Computed values

Task: estimate the DFT-r2SCAN result for an O atom (bonded to 1 In and 2 Ga; 2.87 Å from the defect) at an O vacancy holding two H (charge +2; as one H on metal and a hydroxyl; the missing O was bonded to 1 In, 2 Ga and 1 Zn; nearest metals Ga at 1.8 Å, Ga at 2.3 Å, In at 2.4 Å, Zn at 2.8 Å and Ga at 3.4 Å) in In-Ga-Zn oxide (amorphous, 2:3:1 metal atomic ratio) (remark: not checked against measurements; a learned potential made the glass; without the cell's charged background, about 0.2 eV higher per unit of positive charge; with the core hole its sign may differ).
Answer: initial-state O 1s binding energy relative to the average for oxygen in the defect-free film 0.46 eV and initial-state ΔBE(O 1s) vs. the same atom without the defect 0.23 eV

Q: What does DFT-r2SCAN give for layered hexagonal (held flat) AlN with B on 4.17% of the cation sites and Y on 4.17% of the cation sites (stress-free, one quasi-random Al44B2Y2N48 cell) (remark: the same calculation in HSE06 missed its lab check)?
A: The calculated E_g (counting any defect levels) is 3.35 eV.

Task: estimate the r2SCAN-D4/SMD//B3LYP-D4 with no outer waters result for the aqueous conversion of [Sn(NH2OH)(OH)(H2O)2]⁺ (distorted seesaw, singlet, ligand bound by 1 O on N, protonated at amine N) to [Sn(NH2OH)(OH)(H2O)]⁺ (trigonal pyramidal, singlet, ligand bound by 1 O on N, protonated at amine N) (balanced by liquid water; ligand, in any protonation state: hydroxylamine) (remark: not checked against measurements).
Answer: standard Gibbs energy change at 25 °C -1.4 kJ mol⁻¹

Task: estimate the TASK on r2SCAN geometries result for Te-doped BAs (F-43m, 5.7×10²⁰ cm⁻³, 1.56% of As sites substituted) (periodically repeated neutral dopants, lattice constants fixed at the undoped r2SCAN values, no SOC) (remark: not checked against measurements).
Answer: Fermi level relative to the conduction band minimum in the rigid-band model of the undoped host with the same number of electrons 0.205 eV and rigid-band density of states at the Fermi level of the undoped host at the same electron concentration 4.4e+21 per eV per cm³

Task: estimate the PBEsol ΔSCF on r2SCAN+rVV10 geometries result for a C atom (bonded to 3 H and O; one of 4 alike) of intact adsorbed Ti(OMe)4 on bare CoSi₂(111) slab whose topmost trilayer is Si–Co–Si (adsorption density 0.91 nm⁻²) (remark: not checked against measurements).
Answer: core-level C 1s binding-energy shift (relative to C bonded to 3 H and O in gaseous Ti(OMe)4, after adding the adsorbate-free surface's work function) -0.21 eV

Task: estimate the RPBE//rev-vdW-DF2 result for dissociation of adsorbed AlH(CH₃)₂ into Al(CH₃)₂* and H* on Al-terminated Al₃Ti(110) bearing 3.6 CH₃CH(CH₃)O per nm² (surface cell area 1.4 nm²) (remark: the layer rearranges into a higher form than its reference, and a lower one may exist; an adsorbed state may be short-lived; the barrier may be too low, as DFT didn't follow the whole path).
Answer: reverse E_a relative to isolated adsorbed products 1.49 eV

Task: estimate the DFT-r2SCAN result for CaO in Fm-3m (in shear on (110) along [1-10], other stresses relaxed) (remark: this method missed its lab check; in r2SCAN an instability sets in before the peak).
Answer: ideal shear strength (first maximum of the true stress) 12.3 GPa and τ_ideal/G 0.144

Task: estimate the DFT-r2SCAN result for an O atom (bonded to 4 In at 2.11 to 2.26 Å) in amorphous In-Ga mixed oxide with a molar In-to-Ga ratio of 2:1 (undefected host, quenched structure no. 6) (remark: such values missed their lab check; a learned potential made the glass).
Answer: NQCC C_Q for ¹⁷O 1.47 MHz and electric-field-gradient (EFG) asymmetry η 0.77

Task: estimate the DFT-r2SCAN result for Ti-doped InGaZnO₄ (R3m, 4% of Zn sites, 4.9×10²⁰ cm⁻³) (layered Ga/Zn ordering, periodically repeated neutral impurities, r2SCAN lattice of the pure host crystal, spin-orbit coupling not included) (remark: not checked against measurements).
Answer: Fermi level position above the CBM 1.109 eV

Q: What does r2SCAN on HSE06 geometries give for a tungsten interstitial in zincblende SiGe in F4̄3m (an ordered alloy, charge +1, spin 1/2, about C3v symmetry, nucleus: Si with 4 Ge at 2.39 to 2.40 Å, 4.62 Å from the atom with the most spin, mean of 3 alike) (remark: sensitive to the k-mesh; the isotropic part lacks core polarization)?
A: The isotropic hyperfine interaction with the ²⁹Si nucleus is -5.51 MHz and the axial spin-dipolar term b of the ²⁹Si A-tensor (A∥ = a_iso + 2b) is -0.39 MHz.

Q: What does DD-PBE0 on HSE06 geometries give for a molybdenum interstitial in 4H-SiC (4H polytype, charge +2, spin 1, about Cs symmetry, nucleus: Si with 4 C at 1.76 to 2.04 Å and 1 Mo at 2.24 Å, 2.24 Å from the atom with the most spin, mean of 2 alike) (remark: the ground state is unsure)?
A: The Voronoi spin population of the atom is 0.047 electrons.

Q: What does RPBE at r2SCAN's lattice give for a defect pair of a fluorine atom occupying an oxygen lattice site and a boron atom occupying a magnesium lattice site in MgO (charge +2, Cs symmetry, local vibrational mode: the 3rd highest of 4, mostly of atoms other than the defect's B and F) (remark: its lab check passed, but had no case like this)?
A: The wave number within the harmonic approximation is 844 cm⁻¹.

Q: What does r2SCAN+rVV10 give for a free-standing (010) film of 6 cation layers cut from polar orthorhombic (Pca21) HfO2 (polar axis c, 2×1 cell, bare, doped with 2 Gd for Hf and 1 O vacancy per 53 Å² cell, dopants in the middle layers) (remark: not checked against measurements; includes the doped film's leaving its phase)?
A: The average change in bond vectors upon doping, cation layer 1 counted from the side whose vacuum level is higher before doping is 0.11 Å, the average change in bond vectors upon doping, cation layer 2 counted from the side whose vacuum level is higher before doping is 0.35 Å, the average change in bond vectors upon doping, cation layer 3 counted from the side whose vacuum level is higher before doping is 0.58 Å, the average change in bond vectors upon doping, cation layer 4 counted from the side whose vacuum level is higher before doping is 0.45 Å, the average change in bond vectors upon doping, cation layer 5 counted from the side whose vacuum level is higher before doping is 0.45 Å and the average change in bond vectors upon doping, cation layer 6 counted from the side whose vacuum level is higher before doping is 0.27 Å.

Q: What does DFT-HSE06 give for oxygen interstitial near the interface between orthorhombic Hf₀.₅Zr₀.₅O₂(100) and amorphous SiO₂ (0.2 Å into the orthorhombic Hf0.5Zr0.5O2 from interface 1, bonded to 1 Hf + 2 Zr at charge +1, bonded to 1 Hf + 2 Zr at charge -2) (remark: one site in one model; the defect moves or rebonds away from this site)?
A: The net magnetic moment (spin only) in charge state -2 is 0.00 μ_B, the d_min of the O atom (bond to Zr, q = -2) is 2.036 Å and the IAO charge of the O atom, charge state -2 is -0.80 e.

Task: estimate the r2SCAN+rVV10 on r2SCAN geometries result for an La atom dissolved interstitially in amorphous WO₃ (charge state q = +3, arithmetic mean over cells) (remark: not checked against measurements; a learned potential made the glass; may be too low, as a lower state was found; a lower path may be missing).
Answer: E_m for migration 10 Å away from the lowest-energy site 2.35 eV

Task: estimate the r2SCAN molecular dynamics result for the recoil ejection of MoF from the surface of monolayer of MoS2, then modified (S replaced by F: 2.9 per nm²) (kick along the outward normal to the group MoF as a whole with ligands that it shared with its neighbours, which has 3 Mo-S, 2 Mo-F and 1 F-Mo bonds to the surface and whose Mo lies 1.51 Å below the highest atom, 1.40 nm² cell at 0 K) (remark: not checked against measurements).
Answer: est. post-escape outward K.E. of MoF₂ (recoil energy 11.29 eV) 1.08 eV and est. post-escape outward K.E. of MoF₂ (recoil energy 11.88 eV) 2.82 eV

Task: estimate the PBEsol on HSE06 geometries result for a defect pair of substitutional sulfur and substitutional gold in Si (charge 0, spin 1/2, about Cs symmetry, nucleus: Si with 3 Si at 2.32 to 2.36 Å and 1 Au at 2.38 Å, 2.38 Å from the atom with the most spin, mean of 2 alike) (remark: the isotropic part lacks core polarization).
Answer: isotropic hyperfine interaction with the ²⁹Si nucleus -73.3 MHz and axial spin-dipolar term b of the ²⁹Si A-tensor (A∥ = a_iso + 2b) -16.3 MHz

Task: estimate the vdW-DF2 result for PH₃ on an initially clean (110) surface of IrO₂ (non-dissociative adsorption, θ = 0.83 nm⁻²) (remark: the thin slab distorts; at best metastable, as a reacted form is lower in r2SCAN+rVV10).
Answer: shortest adsorbate–surface P–Ir distance 2.32 Å

Task: estimate the DFT-PBEsol result for In-doped wurtzite GaN with In on 8.33% of cation sites (biaxially strained (-1%) (0001) film, single Ga₄₄In₄N₄₈ SQS, coherent polarization reversal through the layered hexagonal phase) (remark: the same calculation in r2SCAN+rVV10 missed its lab check; real films switch at far lower fields).
Answer: intrinsic E_c from the steepest slope of the path (forward) 46.7 MV/cm and homogeneous-switching coercive field from the path's steepest slope, backward 46.6 MV/cm

Task: estimate the ωB97M-V//r2SCAN+rVV10 result for CF₃COOH/m-ZrO₂(1̄11) (clean surface) (coverage 0.75 per nm², reacted: split into C2O2F3 (on Zr) and H (on O), 1 O-H bond opened) (remark: not checked against measurements; other products may be lower).
Answer: E_ads for reactive adsorption from the gas phase (negative if exothermic) -3.06 eV

Task: estimate the TASK on r2SCAN geometries result for MgZnO₂ (Pmc21) with Mo replacing 6.25% of the Zn atoms, i.e. 1.3×10²¹ Mo atoms per cm³ (ordered alloy, periodic array of neutral dopants, at the undoped r2SCAN lattice, site symmetry 1, no spin-orbit coupling) (remark: not checked against measurements; another form is close in energy, and other methods may prefer it; one dopant per cell can't show mixed charge states).
Answer: number of itinerant carriers in the host bands per dopant 0.00

Task: estimate the harmonic transition-state theory on rev-vdW-DF2 result for the reaction Ru(cymene)(chd)* → Ru(cyclo[CH2CHCHCHCHCH])(cymene)* + H* on Ru(10-11) (chd: 1,3-cyclohexadiene, cymene: p-cymene) (remark: this method missed its lab check on barriers; an adsorbate's ring lies on the surface, and has nearly left its metal; a lower path, on which other bonds change too, may exist).
Answer: log10(k_rev/s⁻¹) at 300 °C, per site at unit coverages -24.3

Task: estimate the rev-vdW-DF2//r2SCAN+rVV10 result for the reaction In-O-H* + InMe3 → In-O-InMe2* + CH4 (next cycle's ligand exchange; following O-H* + InMe3 → O-InMe2* + CH4 and then O-InMe2* + H2O → O-InMe(OH)* + CH4 and then O-InMe(OH)* + H2O → O-In(OH)2* + CH4; the grafted In is bonded to one O and one OH of the surface) on α-cristobalite SiO₂(101) at a hydroxyl coverage of 4.9 nm⁻² (one OH per silanol Si) (1.63 nm² supercell) (remark: not checked against measurements; other bonds change too; the reference surface relaxed to a lower form; the starting fragment isn't quite the equation's).
Answer: ΔE from infinitely separated reactants to infinitely separated products -1.78 eV, relative energy of the adsorbed product state before desorption (separated reactants = 0) -1.96 eV and ΔE for desorption of the volatile product 0.19 eV

Task: estimate the LDA on r2SCAN+rVV10 geometries result for a free-standing (0001) film of 7 cation layers cut from wurtzite (P63mc) GaN (2×2 cell, with 3 × (OH⁻ added on the positive face and H⁺ added on the negative face), doped with 1 Y for Ga per 35 Å² cell, dopants in the outermost cation layer at the polarization's negative face) (remark: not checked against measurements).
Answer: solution energy (taking up rock-salt YN and giving off wurtzite GaN) 1.817 eV per Y